Calculated properties

Compound	Space group	System	Method	Result
hcp Co	-	-	DFT-LDA	frequency of the lowest Γ-point optical mode (negative values denote imaginary frequencies) 167.4 cm⁻¹
CoPt3	Pm-3m, no. 221	shear strain of +2.4% between the [110] and [001] directions	PET-OMat-S (machine-learned potential)	frequency of the lowest Γ-point optical mode (negative values denote imaginary frequencies) 101.9 cm⁻¹
CaCd2Zn2Te5	Imm2, no. 44	-	r2SCAN meta-GGA	frequency of the lowest Γ-point optical mode (negative values denote imaginary frequencies) 18.29 cm⁻¹; mean electronic dielectric constant ε_∞ 6.770; n_avg (long-wavelength limit, mean over directions) 2.602
La2PtCu	Amm2, no. 38	-1.2% biaxial strain parallel to (100)	MACE-MPA-0 (machine-learned potential)	frequency of the lowest Γ-point optical mode (negative values denote imaginary frequencies) 64.43 cm⁻¹
Ba2GeSiN4	I-4	-	r2SCAN meta-GGA	frequency of the lowest Γ-point optical mode (negative values denote imaginary frequencies) 109.6 cm⁻¹; mean electronic dielectric constant ε_∞ 5.662; n_avg (long-wavelength limit, mean over directions) 2.380; n_e − n_o -0.100
W3Fe	Cmmm, no. 65	-	GGA-PBEsol	frequency of the lowest Γ-point optical mode (negative values denote imaginary frequencies) 82.64 cm⁻¹
AuAgCuZn	F-43m, no. 216	-	PET-OMat-S (machine-learned potential)	frequency of the lowest Γ-point optical mode (negative values denote imaginary frequencies) 98.27 cm⁻¹
Mg2Cd2HgTe5	Imm2, no. 44	+1.6% (100) biaxial strain, out-of-plane dimension fixed	GGA-PBEsol	frequency of the lowest Γ-point optical mode (negative values denote imaginary frequencies) 24.14 cm⁻¹